compound  case  functional  remark  result
amorphous HfO2 with 6.7 OH per 100 Å² of surface  reaction GaCl3 → GaCl2* + Cl* at a full inhibitor layer of aniline (bound by aniline + OH* → C6H6N* + H2O; 4.2 per nm²), 1.19 nm² supercell, gas pressure 10 Pa  transition-state theory on r2SCAN+rVV10  not checked against measurements; from a constrained structure, not a true saddle; one patch of a glass that a learned potential made; the constraint may raise the top; with estimated vibrations  log10 of the prefactor of the reaction from the adsorbed state in s⁻¹ (250 °C) 13.1; log10 of the rate constant of the reaction from the adsorbed state in s⁻¹ (250 °C) 2.7
clean (10-10) facet of Ru  bis(ethylcyclopentadienyl)ruthenium adsorbed on a full inhibitor layer of aniline (bound by aniline → C6H6N* + ½ H2; 3.3 per nm²), less one molecule per cell,, 0.92 nm² supercell  transition-state theory on r2SCAN+rVV10  not checked against measurements; crowded by its periodic images; r2SCAN+rVV10's magnetism here may be an artefact; with estimated vibrations  Arrhenius activation energy of molecular desorption (250 °C) 1.26 eV; log10 of the prefactor of molecular desorption in s⁻¹ (250 °C) 18.2; log10 of the rate constant of molecular desorption in s⁻¹ (150 °C) 3.2; log10 of the rate constant of molecular desorption in s⁻¹ (250 °C) 6.1; log10 of the rate constant of molecular desorption in s⁻¹ (350 °C) 8.0